DFT results

KAgHfSeS2 (space group No. 11) was studied in r²SCAN, where its electron effective mass along b equals 0.38 mₑ, its electron mass 4° off the a-axis equals 1.4 mₑ and its electron effective mass at 4° from the normal to the ab plane equals 12 mₑ.
Within r²SCAN, Sr9H14O2 (space group P-3) is found to have a Sr–O nearest-neighbor distance of 2.32 Å and a Sr–H nearest-neighbor distance of 2.53 Å.
Within r²SCAN, La3Pt4Ga7 (space group No. 12) is found to have an elastic tensor component C44 of 34.7 GPa, an elastic tensor component C55 of 30.3 GPa, an elastic tensor component C66 of 28.2 GPa, an elastic tensor component C15 of -1.9 GPa, an elastic tensor component C25 of -14.6 GPa and an elastic tensor component C35 of 1.2 GPa.
Within r²SCAN, the 121Sb Mössbauer resonance in Pd8Si2Sb (space group No. 12) is found to have an isomer shift at Sb nuclei (InSb standard) of 1.23 mm/s, an eQV_zz(Sb) of 4.73 mm/s, an electric field gradient Vzz at Sb of -10.8 ×10²¹ V/m² and a quadrupole asymmetry parameter for antimony of 0.86.
Within r²SCAN, BaRh2In2 (space group No. 139) is found to have a ΔHf of -0.49 eV/atom.
Th2CuC2 (space group I4/mmm) was studied in r²SCAN, where its Cu–C nearest-neighbor distance equals 1.95 Å and its Th–C nearest-neighbor distance equals 2.40 Å.
Within r²SCAN+rVV10, BaGa2Br6 (space group No. 146) is found to have an electric field gradient Vzz at Ba of -6.14 ×10²¹ V/m², a quadrupole asymmetry parameter for barium of 0.00, a magnitude of the Ba quadrupole coupling constant of 35.0 MHz and a maximum barium nuclear quadrupole resonance (NQR) frequency of 17.5 MHz.
Zr3NbMn8 (space group No. 8) was studied in r²SCAN, where its ΔHf equals -0.10 eV/atom.
Within r²SCAN, Ba4PtAs (space group No. 140) is found to have a total ms (with SOC) of 0.47 μB per formula unit.
Ni6Ge2As (space group No. 189) was studied in r²SCAN, where its theoretical energy band gap equals 0.00 eV.
Within r²SCAN, LaMgGa3 (space group No. 63) is found to have a ΔHf of -0.56 eV/atom.
Y4Sc (space group No. 139) was studied in r²SCAN (remark: metallic, and in good metals electrons carry most of the heat), where its B/G ratio equals 1.53, its longitudinal wave velocity equals 4.29 km/s, its transverse speed of sound equals 2.53 km/s, its average acoustic velocity equals 2.81 km/s, its Debye temperature (ΘD) equals 264 K and its lower limit of lattice thermal conductivity equals 0.52 W/m-K.